First-principles data

At the r2SCAN+U level, NaWF5 [C2/c] shows a NN W–F separation of 1.93 Å and a NN Na–F separation of 2.22 Å.

According to r2SCAN shifted to the HSE06 gap, Bi2RuO5 [P21/c] has a RI (long-wavelength limit) of 2.73, a high-frequency dielectric constant of 7.45, a n at 589 nm of 2.98, a Δn (long-wavelength limit) of 0.415, a birefringence at 589 nm of 0.817 and a direct optical absorption onset E_onset at 1 μm⁻¹ of 1.70 eV.

According to r2SCAN+rVV10, ordered YTe0.5Se0.5 [P63/mmc] has a reflectance at 450 nm of 30 %, a reflectance at 550 nm of 49 %, a reflectance at 633 nm of 54 % and a reflectance at 650 nm of 55 %.

According to r2SCAN+U, HfNiBi2O6 [P21/c] has an E(VB) − E(VB−1) in the spin channel of the valence-band maximum of 0.00 eV.

According to r2SCAN, CuPdSr [Imma] has a C11 of 112 GPa, a C12 of 47.6 GPa, a C13 of 66.3 GPa, a C22 of 125 GPa, a C23 of 53.6 GPa and a C33 of 105 GPa.

According to r2SCAN+rVV10, RaHI [P4/nmm] has a mh* (ab plane) of 1.4 mₑ and a hole effective mass along [001] of 0.50 mₑ.

According to r2SCAN with spin–orbit coupling, ThRb2Cl8 [C2/m] has a VB spin splitting of 0.00 meV, a k-linear spin-splitting coefficient of the valence band of 0.00 eV Å, a CB spin splitting of 0.00 meV and a CB spin-splitting coefficient α of 0.00 eV Å.

At the r2SCAN level, Pt3NiGe2 [Ibam] shows a volume-specific absorption cross-section σ_abs/V of a small sphere in H₂O (400–700 nm) of 15 μm²/μm³ and a volume-specific absorption cross-section σ_abs/V of a small sphere in H₂O (700–1350 nm) of 4.5 μm²/μm³.

According to r2SCAN, Na3IO4 [Pmn21] has a mean Bader atomic volume of sodium of 8.3 Å³, a mean Bader atomic volume of iodine of 16.5 Å³ and a mean Bader atomic volume of oxygen of 16.7 Å³.

According to r2SCAN, Ga9Ni2Sc3 [Immm] has a G-modulus of 59.8 GPa, a modulus of elasticity in tension of 149 GPa, a Poisson's ratio of 0.25, a density ρ of 6.54 g/cm³, a B of 96.9 GPa and an elastic anisotropy (universal index) of 0.51.

According to HSE06, NpIn2Cl4F2 [C2/m] has a calculated minimum vertical gap between the valence and conduction bands of 2.69 eV.

According to r2SCAN+rVV10, Zn2MgCs2S4 [C2/m] has an effective mass of holes in a direction inclined at 21° to [10−1] of 0.64 mₑ, an effective mass of holes in a direction inclined at 16° to [101] of 2.3 mₑ and a b-axis hole effective mass of 3.7 mₑ.